Calculated properties

Formula  Case  Theory  Remark  Lower limit of log_10[R_uptake(Ru(0001))/R_uptake(Ta2O5)] at 150 °C  log10(uptake rate on Ru(0001) / uptake rate on Ta2O5) at 150 °C, upper limit
bare Ru(0001) versus amorphous Ta2O5 with 4.7 OH per nm²  initial uptake of bis(ethylcyclopentadienyl)ruthenium after the inhibitor 3-hexyne (100 Pa; a layer with a one-molecule gap in each cell wherever it stays), precursor at 10 Pa  transition-state theory on r2SCAN+rVV10 (no better than guessing on published processes)  this method missed its lab check on sticking probabilities; first steps on ideal surfaces, not a film's selectivity; one patch of a glass that a learned potential made; the limits are for a further step that takes 1 s or no time; the slab has a lower form; this approach missed its lab check on selectivity; uptake on Ru(0001) is rough  -4.3  5.9